Within LAK on r2SCAN geometries, an O atom (neighbours Ga at 1.85 Å (which has 3 O), Ga at 1.88 Å (4 O), In at 2.16 Å (5 O); 3.07 Å from the defect) at an O vacancy (charge +1; the missing O was bonded to 1 In and 2 Ga; nearest metals Ga at 1.9 Å, In at 2.2 Å, Ga at 2.6 Å, Zn at 3.2 Å and Zn at 3.3 Å) in a-InGaZnO4 at a low density of 4.75 g/cm³ (remark: a learned potential made the glass; this form is never the stable one in HSE06) is found to have an atomic s spin population ρ_s in the PAW sphere of 0.007 electrons and a p-projected spin density integrated over the atomic PAW sphere of 0.045 electrons. Within r2SCAN+rVV10, the etch step (*O)2SiF(OH) + H2O(g) → (*O)SiF(OH)2 + *OH (H2O breaking the Si-O back bond) on OH-covered amorphous SiO2 (4.1 nm⁻²) (Si site with initial d(Si–F) = 1.59 Å and d(Si–O) = 1.59, 1.61, 1.63 Å, 1.45 nm² supercell) (remark: one patch of a glass that a learned potential made; one site of one small amorphous model; the reference surface relaxed to a lower form; the surface is metastable, as it has a lower form) is found to have a zero-point correction to the activation barrier from the adsorbed state of -0.07 eV, a ΔZPE of the transition state relative to the separated reactants of 0.02 eV, a zero-point energy contribution to the adsorption energy prior to reaction of 0.09 eV and a ZPE(product) − ZPE(separated reactants) of 0.06 eV.